First-principles data

| Formula | Symmetry | Case | Functional | Remark | d(Fe–Al) of the most stretched bond at tensile strain ε = 32.5% [Å] |
|---|---|---|---|---|---|
| cubic FeAl (iron monoaluminide) | Pm-3m | in tension along [111], other stresses relaxed | DFT-r2SCAN | a lower, probably false magnetic state was set aside; run without spin, though a magnetic state lies lower at the highest stress; past the first instability in r2SCAN | 3.259 |